First-principles data

Formula	Space group	Functional	Remark	Energy of mixing ΔE_mix (reference states: TaMo₄ and NbMo₄, both in space group I4/m) [meV atom⁻¹]
ordered Ta₀.₅Nb₀.₅Mo₄	P1̄	optB88-vdW	doubtful: it includes the strain energy of another functional's geometry	0.317